r2SCAN+D3(BJ) gives Sr3SSe2 (space group P-3m1) (at 1 GPa) a lowest zone-centre optic mode frequency (negative when imaginary) of 85.48 cm^-1, an average electronic part of the relative permittivity of 4.633, a zero-frequency electronic refractive index (directional average) of 2.153 and a signed birefringence (n$_ε$ − n$_ω$) of -0.002.
DFT (r2SCAN) gives Cs2RbRhCl6 (space group Fm-3m) (+3% shear strain between [110] and [001]) a mean nearest-neighbour distance of 2.708 angstrom, a d$_{min}$(Rb–first shell) of 3.068 angstrom and a maximum first-shell Rb–neighbour separation r$_{max}$ of 3.068 angstrom.
DFT (r2SCAN) predicts that La$_2$ScSn$_2$ (space group Immm, No. 71) has a ΔE$_f$ of -0.79 eV/atom.
DFT (PBEsol) predicts that RbMgSb (space group P4/nmm, No. 129) (at a pressure of 1.5 GPa) (remark: without LO-TO splitting) has a highest optical phonon frequency at Γ of 269 cm^-1.
PBEsol+D3(BJ) gives Hg$_2$SiSe$_4$ (space group I$\bar{4}$, No. 82) a conduction-band effective mass of 0.11 m_e.
DFT (PBEsol) predicts that Ti$_4$N (space group Pm$\bar{3}$m, No. 221) has a bulk modulus K of 170 GPa.
LC-ωPBE gives Au$_2$ZnSiTe$_4$ (space group I$\bar{4}$, No. 82) an atomic volume of 27.9 Å³/atom.
rev-vdW-DF2 predicts that Ba$_2$AgCuSb$_2$ (space group P$\bar{6}$m2, No. 187) has a computed E$_{gap}$ of 0.00 eV.